According to RPBE+D3, PbSiCl$_6$ (C2) ([100] axis strained by +2.4%, remaining dimensions unchanged) has a hole mass (harmonic mean over directions) of 2.694 m_e.
According to LDA, rh-In$_2$O$_3$ has a lowest optical phonon at the zone centre (negative if imaginary) of 126.5 cm⁻¹.